| crystal | symmetry | case | functional | surface formation energy [J/m2] |
|---|---|---|---|---|
| Nb3MoCN2 | Immm | (100) surface, 8.7 Å film | PET-MAD-S 1.6 (machine-learned potential) | 1.58 |